formula & case & functional & remark & base-10 logarithm of the desorption rate constant in s⁻¹ at 200 °C & base-10 logarithm of the desorption rate constant in s⁻¹ at 300 °C & base-10 logarithm of the desorption rate constant in s⁻¹ at 400 °C \\
\hline
adsorbed CH4 on Si/Ti-terminated Ti5Si3(0001) & - & detailed balance with unit sticking on rev-vdW-DF2 & this method missed its lab check on binding energies; the program warned about an electronic state & 11.8 & 12.1 & 12.2 \\
H2O adsorbed on Ir(100) & - & detailed balance with unit sticking on optB88-vdW//rev-vdW-DF2 & the same calculation in rev-vdW-DF2 missed its lab check on binding energies & 9.5 & 10.3 & 10.9 \\
HN(CH3)2–NiSi(010) adsorption system (nickel/silicon surface termination, Miller indices in the b < a < c setting) & - & detailed balance with unit sticking on optB88-vdW//rev-vdW-DF2 & the same calculation in rev-vdW-DF2 missed its lab check on binding energies & 2.8 & 5.3 & 7.0 \\
Al(N(CH3)2)2(acac) on Al/Ru-terminated RuAl(110) & acac: acetylacetonate & detailed balance with unit sticking on r²SCAN+rVV10//rev-vdW-DF2 & the same calculation in rev-vdW-DF2 missed its lab check on binding energies; the slab's lower magnetic state isn't used & -12.9 & -6.7 & -2.4 \\
surface-bound O2 on aluminum-terminated NiAl(100) & - & detailed balance with unit sticking on rev-vdW-DF2 & this method missed its lab check on binding energies; some starts fell apart, so it may be short-lived & -25.1 & -18.0 & -13.0 \\
Al(C2H5)2Cl on η2-CuAl(001), Al/Cu termination, axes chosen so that b < c < a & - & detailed balance with unit sticking on rev-vdW-DF2 & this method missed its lab check on binding energies & -0.5 & 2.7 & 4.9 \\
Mo(PF3)6 adsorbed on Mo(110) & - & detailed balance with unit sticking on r²SCAN+rVV10//rev-vdW-DF2 & the same calculation in rev-vdW-DF2 missed its lab check on binding energies & 11.4 & 12.4 & 13.1 \\
adsorbed C6H6 on Si–Ti-terminated C54-TiSi2(131) (lattice constants ordered a < b < c) & - & detailed balance with unit sticking on rev-vdW-DF2 & this method missed its lab check on binding energies & 2.0 & 4.5 & 6.3 \\
AlFI2 on the Al-terminated (110) surface of D0₂₃ ZrAl3 & - & detailed balance with unit sticking on r²SCAN+rVV10//rev-vdW-DF2 & the same calculation in rev-vdW-DF2 missed its lab check on binding energies & -11.3 & -6.3 & -2.8 \\
cyclic surface species cyclo[CH2CH2CH2CHCH] on the mixed hafnium/nitrogen-terminated HfN(100) face & - & detailed balance with unit sticking on rev-vdW-DF2 & this method missed its lab check on binding energies & 5.8 & 7.8 & 9.3 \\
Al(C2H5)Cl2 adsorbed on the Al/Cu-terminated (101) surface of θ-CuAl2 & - & detailed balance with unit sticking on RPBE//rev-vdW-DF2 & the same calculation in rev-vdW-DF2 missed its lab check on binding energies & 12.2 & 13.1 & 13.6 \\
SiI3OCH3/HfSi(210) adsorption system (Si-terminated surface, crystal axes chosen so that b < c < a) & - & detailed balance with unit sticking on rev-vdW-DF2 & this method missed its lab check on binding energies; an adsorbate has partly split; some starts fell apart, so it may be short-lived & -10.9 & -6.1 & -2.7 \\
1,3-c-C6H8 adsorbate on Pt(111) & chd: 1,3-cyclohexadiene & detailed balance with unit sticking on r²SCAN+rVV10//rev-vdW-DF2 & the same calculation in rev-vdW-DF2 missed its lab check on binding energies & -11.9 & -6.6 & -2.9 \\
adsorbed CH3N(CH3)CH2CH2NCH2 on Co/Si-terminated CoSi2(110) & - & detailed balance with unit sticking on r²SCAN+rVV10//rev-vdW-DF2 & the same calculation in rev-vdW-DF2 missed its lab check on binding energies & -10.2 & -4.9 & -1.2 \\
surface-bound SiHBr3 on silicon-terminated Mo5Si3(110) & - & detailed balance with unit sticking on optB88-vdW//rev-vdW-DF2 & the same calculation in rev-vdW-DF2 missed its lab check on binding energies & 10.4 & 11.4 & 12.1 \\
HCHO on Rh(100) & - & detailed balance with unit sticking on optB88-vdW//rev-vdW-DF2 & the same calculation in rev-vdW-DF2 missed its lab check on binding energies & 2.3 & 4.9 & 6.7 \\
surface-bound N(CH3)3 on aluminum-terminated Ni2Al3(10-11) & - & detailed balance with unit sticking on rev-vdW-DF2 & this method missed its lab check on binding energies & 6.1 & 7.9 & 9.2 \\
Ru(dmpd)2 adsorbed on Ru(10-11) & dmpd: 2,4-dimethylpentadienyl & detailed balance with unit sticking on r²SCAN+rVV10//rev-vdW-DF2 & the same calculation in rev-vdW-DF2 missed its lab check on binding energies & -7.4 & -3.0 & 0.0 \\